Calculated properties

Task: estimate the HSE06+D3(BJ) result for C7H5Br2NO2 (space group P-1) (at 3 GPa) (remark: doubtful).
Answer: electron effective mass 4.47 m₀